Computed values

gas-phase silylation reaction MoCl5 + SiH2Cl2 → Mo(SiHCl2)Cl4 + HCl / ωB97M-V//ωB97X-D3(BJ) (ωB97X-V for some structures) (remark: not checked against measurements) / enthalpy of the doublet transition state relative to the separated reactants at 298 K: 90.1 kJ/mol
the gas-phase reaction GeH3(nPr) → GeH4 + propene / ωB97M-V (remark: not checked against measurements) / ΔH‡_298K for a single step: 335.9 kJ/mol / single-step Gibbs free energy barrier at 298 K and 1 bar: 336 kJ/mol / single-step Gibbs free energy barrier at 500 K and 1 bar: 336 kJ/mol / single-step Gibbs free energy barrier at 700 K and 1 bar: 336 kJ/mol / one-step entropy change on activation at 298 K and 1 bar: 0 J/(mol K)
bimolecular gas-phase exchange BBr3 + SiH3N(CH3)2 → BBr2N(CH3)2 + SiH3Br / ωB97M-V//ωB97X-D3(BJ) (remark: not checked against measurements) / activation enthalpy at 298 K relative to the separated reactants on the singlet surface: -38.2 kJ/mol
formation of Nb(N(CH3)2)Br4 and SiH3Br from NbBr5 and SiH3N(CH3)2 by gas-phase ligand exchange / r2SCAN-D4//ωB97X-D3(BJ) (remark: not checked against measurements) / activation enthalpy at 298 K relative to the separated reactants on the singlet surface: 34.5 kJ/mol
the gas-phase silylation TaF5 + Si2H6 → Ta(SiH3)F4 + SiH3F / PW6B95-D3(BJ)//ωB97X-D3(BJ) (remark: not checked against measurements) / activation enthalpy at 298 K relative to the separated reactants on the singlet surface: 88.7 kJ/mol
gas-phase reaction MoO2Br2 + B(OH)(OSiH3)2 → MoO(OB(OSiH3)2)(OH)Br2, second reactant: a molecular model of boron's hydroxyl; surface modeled: silica / PW6B95-D3(BJ)//ωB97X-D3(BJ) (remark: not checked against measurements; part of the path wasn't followed, so the barrier may be higher) / activation enthalpy at 298 K relative to the separated reactants on the singlet surface: 81.9 kJ/mol
gas-phase oxidative addition of NH3 to NiCl2 to form NiH(NH2)Cl2 / PBE0-D3(BJ)//ωB97X-D3(BJ) (ωB97X-V for some structures) (remark: the same calculation in ωB97M-V missed its lab check on activation energies) / activation enthalpy at 298 K relative to the separated reactants on the singlet surface: 204.4 kJ/mol
gas-phase oxidative addition of CH4 to RhCl(PF3)2 to form RhH(CH3)Cl(PF3)2 / PBE0-D3(BJ)//ωB97X-D3(BJ) (remark: the same calculation in ωB97M-V missed its lab check on activation energies; part of the path wasn't followed, so the barrier may be higher) / activation enthalpy at 298 K relative to the separated reactants on the singlet surface: 53.8 kJ/mol
the gas-phase ligand exchange HfCl4 + SiH3N(CH3)2 → Hf(N(CH3)2)Cl3 + SiH3Cl / CCSD(T)//ωB97X-D3(BJ) (remark: not checked against measurements; its basis overbinds saddles with such heavy atoms, so the barrier is probably too low) / activation enthalpy at 298 K relative to the separated reactants on the singlet surface: 20.6 kJ/mol
the gas-phase protolysis NbF5 + (CH3)3CNH2 → Nb((CH3)3CNH)F4 + HF / PBE0-D3(BJ)//ωB97X-D3(BJ) (remark: the same calculation in ωB97M-V missed its lab check on activation energies; the saddle lies below the separated products) / activation enthalpy at 298 K relative to the separated reactants on the singlet surface: 34.8 kJ/mol
the gas-phase reaction In(acac)3 + NH3 → In(NH2)(acac)2 + Hacac, acac: acetylacetonato / PBE0-D3(BJ)//ωB97M-V (remark: not checked against measurements; the saddle lies below the separated products; the barrier from the reactants' complex may be much higher) / apparent enthalpy barrier of the single step at 298 K, relative to infinitely separated reactants: 67.9 kJ/mol
gas-phase conversion of SiHCl3 to SiHCl2OCH(CH3)2 via protonolysis by CH3CH(CH3)OH with release of HCl / PBE0-D3(BJ)//ωB97X-D3(BJ) (remark: the same calculation in ωB97M-V missed its lab check on activation energies) / activation enthalpy at 298 K relative to the separated reactants on the singlet surface: 34.4 kJ/mol